Task: estimate the DFT (PBEsol) result for a single Os adatom on the Pd(100) surface (remark: the adatom is metastable, as it's lower once it enters or rearranges the surface).
Answer: distance to the nearest Pd atom (at its lowest site) 2.44 Å, height above the clean surface's outermost atom (at its lowest site) 1.38 Å, Bader charge (at its lowest site) 0.25 e and magnitude of its Hirshfeld spin moment (at its lowest site) 2.26 μB